Q: What does vdW-DF-cx give for Hf2CN4 in P-3m1 (+2% uniaxial strain along [0001], other dimensions held)?
A: The E(ε) − E(0) is 5.093 meV per atom and the uniaxial tensile stress (negative in compression) is 6.537 GPa.

Q: What does r2SCAN+D3(BJ)-ATM+SOC give for beta-TaNO (+1.6% biaxial strain in the (010) plane)?
A: The E(ε) − E(0) is 8.789 meV per atom and the average in-plane normal stress (+ tensile, − compressive) is 8.173 GPa.

Task: estimate the MS0 result for GaNaAs in C2/m, no. 12 (+1.12% shear strain between [001] and [010]).
Answer: E(ε) − E(0) -0.313 meV per atom and shear stress σ$_{s}$ 0.091 GPa

Task: estimate the r2SCAN+D4 result for chalcopyrite CuGaSe2 in I-42d (+1% biaxial strain in the (100) plane).
Answer: E(ε) − E(0) 1.170 meV per atom and average in-plane normal stress (+ tensile, − compressive) 0.864 GPa